First-principles data

Compound	System	Theory	Remark	Result
CC(CF3)O* → CF3CO* + C* on Ir(100)	-	RPBE//rev-vdW-DF2	not checked against measurements	reaction energy for separately adsorbed reactants and products -0.73 eV
the reaction CCCHCHCHCC* → CCHCHCHCC* + C* on Rh(100)	-	RPBE//rev-vdW-DF2	not checked against measurements	reaction energy for separately adsorbed reactants and products -0.69 eV
the reaction Al(C2H5)Cl* → Al(C2H5)* + Cl* on Al-terminated D023-ZrAl3(110)	-	rev-vdW-DF2	this method puts whole depositions too far uphill	reaction energy for separately adsorbed reactants and products -0.06 eV
the reaction CHC* → C2* + H* on Al-terminated Ni2Al3(10-11)	-	rev-vdW-DF2	not checked against measurements	reaction energy for separately adsorbed reactants and products 0.35 eV
reaction Ni(tmeda)Cl2* + Al* → Ni(tmeda)Cl* + AlCl* on Al-terminated NiAl(100)	tmeda: tetramethylethylenediamine	r²SCAN+rVV10//rev-vdW-DF2	this method puts whole depositions too far uphill	reaction energy for separately adsorbed reactants and products 0.09 eV
the reaction CH3OH* → CH2OH* + H* on Si/Ti-terminated Ti5Si3(0001)	-	optB88-vdW//rev-vdW-DF2	not checked against measurements; the program warned about an electronic state	reaction energy for separately adsorbed reactants and products -1.67 eV
reaction of Ru(CH3CH(CH2)CH3)Cl3* with H* to form RuCl3* and CH3CH(CH3)CH3* on Al/Ru-terminated RuAl(110)	-	optB88-vdW//rev-vdW-DF2	this method puts whole depositions too far uphill	reaction energy for separately adsorbed reactants and products 0.46 eV
β-Si3N4(0001) with 6.0 NH2 and 6.0 NH per nm²	reaction N-SiH2(NHtBu)* + N → N-SiH(NHtBu)* + NH (hydrogen abstraction by a radical; following N-H* + SiH2(NHtBu)2 → N-SiH2(NHtBu)* + tBuNH2; the grafted Si is bonded to one NH of the surface), 1.50 nm² cell	HSE06-D3(BJ)//r²SCAN+rVV10	not checked against measurements	net energy change from isolated reactants to isolated products 0.30 eV; energy of reaction ΔE_r at the most favourable site studied (reactants and products both separated) 0.22 eV; reaction energy from isolated reactants to adsorbed products (before desorption) 0.05 eV; ΔE_des (gaseous product) 0.24 eV